Simulation summary

Compound	Symmetry	System	Method	Remark	Result
L12 Pd3Au	Pm-3m	-1% (110) biaxial strain	DFT (PBE)	doubtful	average band velocity magnitude at EF 2.487 10⁵ m/s
FeMo2	P-3m1	P-3m1 atomic arrangement with 67% mixed pairs	PET-OMat-S (machine-learned potential)	-	arithmetic mean of the Voigt and Reuss shear moduli 63.43 GPa; aggregate Young's modulus Y (VRH) 172.7 GPa; single-crystal elastic constant C11 317.4 GPa; single-crystal elastic constant C12 159.8 GPa; single-crystal elastic constant C13 142.5 GPa; single-crystal elastic constant C33 345.6 GPa
LaAgTa2O7	I-4m2	-3% uniaxial deformation along [110]	DFT (PBEsol)	doubtful	hole effective mass (harmonic mean over directions) 6.079 m_e
W3H8	Cmmm	-	DFT (PBE)	-	mean density of states in a window of roughly ±0.4 eV centred on EF 0.359 states/eV per atom